Within transition-state theory on ωB97M-V//r2SCAN+rVV10, the reaction O-H* + TiBr4 → O-TiBr3* + HBr on methylated amorphous SiO2 (a model of SiOCH), with 2.8 Si-CH3 and 1.4 OH per nm² (1.45 nm² cell, gas at 10 Pa) (remark: not checked against measurements; one patch of a glass that a learned potential made; the slab may have a lower form) is found to have an Arrhenius activation energy for desorption of the gaseous product at 250 °C of 0.24 eV and a log10[k_des(product) (s⁻¹)] at 250 °C of 11.6.